DFT results

According to r2SCAN + harmonic transition-state theory, near-interface N vacancy in Si2N2O/Si(001) (1.4 Å into the amorphous Si2N2O from interface 1, total charge +1, reaction: among the atoms of the N vacancy + H2, a step that breaks N-Si, Si-Si and H-H and forms Si-H and Si-H) (remark: one path at one site in one model; a more direct path may be much lower; only H's modes are counted; no tunnelling; not checked against measurements) has a forward-rate isotope ratio, H over D, at T = 125 °C of 2.4, a forward-rate isotope ratio, H over D, at T = 400 °C of 2.1, a kinetic isotope effect on the reverse rate constant, kH/kD, at 125 °C of 2.4 and a kinetic isotope effect on the reverse rate constant, kH/kD, at 400 °C of 1.8.
According to r2SCAN + harmonic transition-state theory, a regular Ge-Ge bond near the interface of GeO2 on Ge(001) (1.1 Å into the Ge from interface 1, total charge 0, reaction: Ge-Ge + H2O → Ge-OH + H-Ge) (remark: one path at one site in one model; an end point may not be fully relaxed; only H's modes are counted; no tunnelling; not checked against measurements) has a forward-rate isotope ratio, H over D, at T = 125 °C of 5.5, a forward-rate isotope ratio, H over D, at T = 400 °C of 2.9, a kinetic isotope effect on the reverse rate constant, kH/kD, at 125 °C of 2.1 and a kinetic isotope effect on the reverse rate constant, kH/kD, at 400 °C of 1.7.